First-principles data

P on Ti sites of the (011) twin boundary in the C54 polymorph of TiSi$_{2}$, solute loading 0.88 atoms nm⁻², a the shortest axis, c the longest by r²SCAN => minimum P-Si internuclear distance 2.29 Å, minimum P-Ti internuclear distance 2.71 Å, Bader charge of the P solute -0.99 e, normal expansion relative to the clean grain boundary 0.04 Å